Simulation summary

Formula	System	Theory	Remark	Result
bare Cu(100)	ordered monolayer of the phosphonic acid C6H7O3P (R-PO(OH)2 → RPO3* + H2, R = phenyl), 4.51 molecules per nm², 2 per cell	r²SCAN+rVV10 on rev-vdW-DF2 geometries	not checked against measurements	reaction energy per molecule relative to the uncoated surface and gas-phase molecules (negative = favorable) -1.79 eV; surface work function prior to functionalisation 4.65 eV
(1̄11) face of bare monoclinic HfO₂	ordered monolayer of the thiol C4H10S (R-SH → RS* + H*, R = butyl, H* on a surface anion), packing density 2.29 molecules/nm², 1 per supercell	optB88-vdW on rev-vdW-DF2 geometries	not checked against measurements	reaction energy per molecule relative to the uncoated surface and gas-phase molecules (negative = favorable) -1.94 eV